compound	space group	case	functional	remark	result
wurtzite aluminium nitride	P6_3mc	Ga_Al-O_N, charge 0, spin 1/2, about Cs symmetry, nucleus: N with 3 Al at 1.86 to 1.88 Å and 1 Ga at 1.97 Å, 1.97 Å from the atom with the most spin	r2SCAN on HSE06 geometries	this charge is never the stable one; in a test radical the isotropic part was over 25% off the all-electron value	isotropic hyperfine parameter A_iso of ¹⁴N 43.5 MHz; ¹⁴N anisotropic hyperfine constant b (A∥ = a + 2b) 4.59 MHz
cubic boron nitride	F-43m	B_N, charge -1, spin 1/2, about C3v symmetry, nucleus: N with 4 B at 1.56 Å, 5.04 Å from the atom with the most spin, mean of 3 alike	DD-PBE0 on HSE06 geometries	-	isotropic hyperfine parameter A_iso of ¹⁴N 0.89 MHz; ¹⁴N anisotropic hyperfine constant b (A∥ = a + 2b) 0.23 MHz; e²Qq/h (¹⁴N) -0.12 MHz; local spin population from Voronoi analysis 0.003 electrons
wurtzite gallium(III) nitride	P6_3mc	Cr_Ga, charge -1, spin 2, about C3v symmetry, nucleus: N with 4 Ga at 1.93 to 1.96 Å, 4.95 Å from the atom with the most spin, mean of 6 alike	DD-PBE0 on HSE06 geometries	-	isotropic hyperfine parameter A_iso of ¹⁴N 1.11 MHz; ¹⁴N anisotropic hyperfine constant b (A∥ = a + 2b) 0.09 MHz; e²Qq/h (¹⁴N) -0.30 MHz; local spin population from Voronoi analysis 0.005 electrons
β-trisilicon tetranitride	P6_3/m	Ag_Si, charge -1, spin 1, about Cs symmetry, nucleus: N with 2 Si at 1.67 to 1.68 Å and 1 Ag at 2.08 Å, 2.08 Å from the atom with the most spin	DD-PBE0 on HSE06 geometries	-	isotropic hyperfine parameter A_iso of ¹⁴N 22.3 MHz; ¹⁴N anisotropic hyperfine constant b (A∥ = a + 2b) 10.2 MHz; local spin population from Voronoi analysis 0.399 electrons
orthorhombic disilicon dinitride oxide	Cmc2_1	Mn_Si, charge 0, spin 3/2, about C1 symmetry, nucleus: N with 2 Si at 1.71 to 1.72 Å and 1 Mn at 1.82 Å, 1.82 Å from the atom with the most spin	PBEsol on HSE06 geometries	-	isotropic hyperfine parameter A_iso of ¹⁴N -3.16 MHz; ¹⁴N anisotropic hyperfine constant b (A∥ = a + 2b) -1.15 MHz; e²Qq/h (¹⁴N) -2.12 MHz; local spin population from Voronoi analysis 0.066 electrons